Calculated properties

We ran DFT (LDA) on HfIn2MgO6 (P-3m1) (remark: doubtful) and found that its hole mass (harmonic mean over directions) is 1.440 m_e.

When ordered CdS0.5Se0.25Te0.25 (Cm) (-1% isotropic strain within the (001) plane) is calculated with DFT-PBEsol, the hole mass (harmonic mean over directions) is 0.201 m_e, the energy relative to the unstrained cell is 1.287 meV/atom and the mean in-plane stress, positive in tension is -0.675 GPa.